Calculated properties

## monoclinic TiAl3 (No. 12), point defect Zr(Ti), 1-in-9 replacement
HISS+SOC results
DOS within ~0.4 eV of E_F: 0.340 states/eV per atom